compound  space group  method  shear modulus (Hill average) [GPa]  Young's modulus (Hill average) [GPa]  elastic constant C11 [GPa]  elastic constant C12 [GPa]  elastic constant C13 [GPa]  elastic constant C33 [GPa]
LaScH2ClI3  P3m1  MACE-MPA-0+D3(BJ) (machine-learned potential)  17.86  44.26  68.55  26.89  6.69  47.18